α-quartz SiO2 (P3221), C on Si's site next to S on O's site, charge 0, C1 symmetry, local vibrational mode: the 2nd highest of 3, in a phonon gap by r²SCAN (remark: its lab check passed, but had no case like this; may lie within the host's longitudinal optical band) → ν_harm 907 cm⁻¹, harmonic vibrational wavenumber after ¹²C → ¹³C isotopic substitution of the defect's C 896 cm⁻¹